Calculated properties

compound, system, method, remark, 298 K enthalpy of the transition structure for elementary step 1 of 2 on the singlet PES relative to infinitely separated reactants [kJ/mol]
gas-phase silylation Pt(CH3)2(cod) + Si2H6 → Pt(SiH3)(CH3)(cod) + SiH3CH3, "cod: 1,5-cyclooctadiene", PBE0-D3(BJ)//ωB97X-D3(BJ), not checked against measurements, 66.3